Computed values

- AlAs (F-43m) with 6.25% of the Al atoms replaced by Cd (1.4×10²¹ cm⁻³), regularly spaced neutral dopants, constrained to the pristine r2SCAN cell, no SO coupling: r2SCAN (remark: the same calculation in HSE06 missed its lab check) optical effective mass (undoped host with as many holes in rigid bands) 0.578 m_e, unscreened plasma energy (undoped host with as many holes in rigid bands) 1.80 eV
- GaP (F-43m) with Te on 1.56% of the P sites (3.9×10²⁰ cm⁻³), periodic array of neutral dopants, at the undoped r2SCAN lattice, no spin-orbit coupling: r2SCAN (remark: the same calculation in HSE06 missed its lab check) optical effective mass (undoped host with as many electrons in rigid bands) 0.396 m_e, unscreened plasma energy (undoped host with as many electrons in rigid bands) 1.16 eV
- GaP (F-43m) with 6.25% of the Ga atoms replaced by Si (1.5×10²¹ cm⁻³), regularly spaced neutral dopants, constrained to the pristine r2SCAN cell, no SO coupling: r2SCAN (remark: the same calculation in HSE06 missed its lab check; the sampled k-points may miss some valleys) optical effective mass (undoped host with as many electrons in jellium) 0.401 m_e, unscreened plasma energy (undoped host with as many electrons in jellium) 2.30 eV
- Si3Ge (P-4m2) doped with thallium to 7.5×10²⁰ cm⁻³ (6.25% of the germanium sites), chemically ordered alloy, periodic neutral impurities, r2SCAN lattice of the undoped host, spin-orbit coupling neglected: TASK on r2SCAN geometries (remark: the same calculation in HSE06 missed its lab check) optical effective mass (undoped host with as many holes in rigid bands) 0.315 m_e, unscreened plasma energy (undoped host with as many holes in rigid bands) 1.82 eV
- α-Ga2O3:Cl (R-3c) with Cl_O on 4.17% of O sites, 2.6×10²¹ cm⁻³, regularly spaced neutral dopants, constrained to the pristine r2SCAN cell, no SO coupling: TASK on r2SCAN geometries (remark: the same calculation in HSE06 missed its lab check) optical effective mass (undoped host with as many electrons in rigid bands) 0.539 m_e, unscreened plasma energy (undoped host with as many electrons in rigid bands) 2.57 eV
- Br-doped 2H-WSe2 (P63/mmc) with 2.08% of Se sites substituted (6.7×10²⁰ cm⁻³), bulk layered compound, periodic impurities in the neutral charge state, lattice vectors from r2SCAN+rVV10 before doping, SOC off: r2SCAN on r2SCAN+rVV10 geometries (remark: the same calculation in HSE06 missed its lab check; the sampled k-points may miss some valleys) optical effective mass (undoped host with as many electrons in jellium) 0.571 m_e, unscreened plasma energy (undoped host with as many electrons in jellium) 1.27 eV
- S-doped GaP (F-43m, 3.9×10²⁰ cm⁻³, 1.56% of P sites substituted), regularly spaced neutral dopants, constrained to the pristine r2SCAN cell, no SO coupling: LAK on r2SCAN geometries (remark: the same calculation in HSE06 missed its lab check) optical effective mass (undoped host with as many electrons in rigid bands) 0.400 m_e, unscreened plasma energy (undoped host with as many electrons in rigid bands) 1.15 eV
- Sn-doped BAs (F-43m, 5.7×10²⁰ cm⁻³, 1.56% of B sites substituted), regularly spaced neutral dopants, constrained to the pristine r2SCAN cell, no SO coupling: HSE06 on r2SCAN geometries (remark: this method missed its lab check) optical effective mass (undoped host with as many electrons in rigid bands) 0.325 m_e, unscreened plasma energy (undoped host with as many electrons in rigid bands) 1.56 eV
- Si-doped AlAs (F-43m, 3.4×10²⁰ cm⁻³, 1.56% of Al sites substituted), regularly spaced neutral dopants, constrained to the pristine r2SCAN cell, no SO coupling: LAK on r2SCAN geometries (remark: the same calculation in HSE06 missed its lab check) optical effective mass (undoped host with as many electrons in rigid bands) 0.404 m_e, unscreened plasma energy (undoped host with as many electrons in rigid bands) 1.08 eV
- Si-doped GaP (F-43m, 3.9×10²⁰ cm⁻³, 1.56% of Ga sites substituted), regularly spaced neutral dopants, constrained to the pristine r2SCAN cell, no SO coupling: TASK on r2SCAN geometries (remark: the same calculation in HSE06 missed its lab check; the sampled k-points may miss some valleys) optical effective mass (undoped host with as many electrons in jellium) 0.359 m_e, unscreened plasma energy (undoped host with as many electrons in jellium) 1.22 eV
- Si3Ge (P-4m2) doped with bismuth to 3.8×10²⁰ cm⁻³ (1.04% of the silicon sites), ordered alloy, periodic neutral dopants, site beside 2 Si and 2 Ge, undoped r2SCAN lattice, site symmetry mm2, no SOC: HSE06 on r2SCAN geometries (remark: this method missed its lab check; another form is close in energy, and other methods may prefer it) optical effective mass (undoped host with as many electrons in rigid bands) 0.422 m_e, unscreened plasma energy (undoped host with as many electrons in rigid bands) 1.11 eV
- heavily Ge-doped α-Ga2O3 (R-3c), [Ge] = 6.5×10²⁰ cm⁻³ (1.56% of Ga sites), regularly spaced neutral dopants, constrained to the pristine r2SCAN cell, no SO coupling: TASK on r2SCAN geometries (remark: the same calculation in HSE06 missed its lab check) optical effective mass (undoped host with as many electrons in rigid bands) 0.388 m_e, unscreened plasma energy (undoped host with as many electrons in rigid bands) 1.52 eV
- Zn-doped SiGe (F-43m, 3.7×10²⁰ cm⁻³, 1.56% of Si sites substituted), chemically ordered alloy, periodic neutral impurities, r2SCAN lattice of the undoped host, spin-orbit coupling neglected: r2SCAN (remark: the same calculation in HSE06 missed its lab check) optical effective mass (undoped host with as many holes in rigid bands) 0.317 m_e, unscreened plasma energy (undoped host with as many holes in rigid bands) 1.78 eV
- BP (F-43m) with Be on 3.12% of the B sites (1.3×10²¹ cm⁻³), periodic array of neutral dopants, at the undoped r2SCAN lattice, no spin-orbit coupling: HSE06 on r2SCAN geometries (remark: this method missed its lab check) optical effective mass (undoped host with as many holes in rigid bands) 0.414 m_e, unscreened plasma energy (undoped host with as many holes in rigid bands) 2.11 eV
- Te-doped GaP (F-43m, 7.7×10²⁰ cm⁻³, 3.12% of P sites substituted), regularly spaced neutral dopants, constrained to the pristine r2SCAN cell, no SO coupling: r2SCAN (remark: the same calculation in HSE06 missed its lab check; the sampled k-points may miss some valleys) optical effective mass (undoped host with as many electrons in jellium) 0.419 m_e, unscreened plasma energy (undoped host with as many electrons in jellium) 1.59 eV
- Mg-doped BAs (F-43m, 5.7×10²⁰ cm⁻³, 1.56% of B sites substituted), regularly spaced neutral dopants, constrained to the pristine r2SCAN cell, no SO coupling: HSE06 on r2SCAN geometries (remark: this method missed its lab check) optical effective mass (undoped host with as many holes in rigid bands) 0.334 m_e, unscreened plasma energy (undoped host with as many holes in rigid bands) 1.53 eV
- BAs (F-43m) with Si on 3.12% of the As sites (1.1×10²¹ cm⁻³), periodic array of neutral dopants, at the undoped r2SCAN lattice, no spin-orbit coupling: r2SCAN (remark: the same calculation in HSE06 missed its lab check) optical effective mass (undoped host with as many holes in rigid bands) 0.347 m_e, unscreened plasma energy (undoped host with as many holes in rigid bands) 2.13 eV
- AlAs (F-43m) with 6.25% of the Al atoms replaced by Zn (1.4×10²¹ cm⁻³), regularly spaced neutral dopants, constrained to the pristine r2SCAN cell, no SO coupling: TASK on r2SCAN geometries (remark: the same calculation in HSE06 missed its lab check) optical effective mass (undoped host with as many holes in rigid bands) 0.575 m_e, unscreened plasma energy (undoped host with as many holes in rigid bands) 1.81 eV
- 2H-MoS2 (P63/mmc) with V on 3.12% of the Mo sites (5.8×10²⁰ cm⁻³), bulk layered crystal, periodic array of neutral dopants, at the undoped r2SCAN+rVV10 lattice, no spin-orbit coupling: TASK on r2SCAN+rVV10 geometries (remark: the same calculation in HSE06 missed its lab check) optical effective mass (undoped host with as many holes in jellium) 0.813 m_e, unscreened plasma energy (undoped host with as many holes in jellium) 0.989 eV
- AlP (F-43m) with Si on 1.56% of the Al sites (3.8×10²⁰ cm⁻³), periodic array of neutral dopants, at the undoped r2SCAN lattice, no spin-orbit coupling: LAK on r2SCAN geometries (remark: the same calculation in HSE06 missed its lab check) optical effective mass (undoped host with as many electrons in rigid bands) 0.419 m_e, unscreened plasma energy (undoped host with as many electrons in rigid bands) 1.12 eV
- Ge-doped GaP (F-43m, 3.9×10²⁰ cm⁻³, 1.56% of P sites substituted), regularly spaced neutral dopants, constrained to the pristine r2SCAN cell, no SO coupling: r2SCAN (remark: the same calculation in HSE06 missed its lab check) optical effective mass (undoped host with as many holes in rigid bands) 0.440 m_e, unscreened plasma energy (undoped host with as many holes in rigid bands) 1.10 eV
- AlAs (F-43m) with Sn on 3.12% of the Al sites (6.8×10²⁰ cm⁻³), periodic array of neutral dopants, at the undoped r2SCAN lattice, no spin-orbit coupling: TASK on r2SCAN geometries (remark: the same calculation in HSE06 missed its lab check; dopant states pin the Fermi level, so the carrier count is an estimate) optical effective mass (undoped host with as many electrons in rigid bands) 0.326 m_e, unscreened plasma energy (undoped host with as many electrons in rigid bands) 0.636 eV
- 2H-WSe2 (P63/mmc) with Cl on 2.08% of the Se sites (6.7×10²⁰ cm⁻³), bulk layered crystal, periodic array of neutral dopants, at the undoped r2SCAN+rVV10 lattice, no spin-orbit coupling: TASK on r2SCAN+rVV10 geometries (remark: the same calculation in HSE06 missed its lab check; the sampled k-points may miss some valleys) optical effective mass (undoped host with as many electrons in jellium) 0.566 m_e, unscreened plasma energy (undoped host with as many electrons in jellium) 1.28 eV
- α-Ga2O3:Ge (R-3c) with Ge_Ga on 6.25% of Ga sites, 2.6×10²¹ cm⁻³, regularly spaced neutral dopants, constrained to the pristine r2SCAN cell, no SO coupling: r2SCAN (remark: the same calculation in HSE06 missed its lab check) optical effective mass (undoped host with as many electrons in rigid bands) 0.538 m_e, unscreened plasma energy (undoped host with as many electrons in rigid bands) 2.58 eV